MgYPt2 (Fm-3m) / TM / density of states within about 0.2 eV of the Fermi energy 0.492 states/eV per atom / average Fermi velocity 7.546 10⁵ m/s
CaPd2PSi (I4mm), using the CaPd2PAs cell parameters / HISS / calculated Eg 0.00 eV
AlAsO4 (I-4) / HSE / calculated min. direct gap 6.514 eV
Ca2BeN2 (I4/mmm), on the lattice of Sr2BeN2 / r²SCAN (remark: doubtful) / static εr 38.1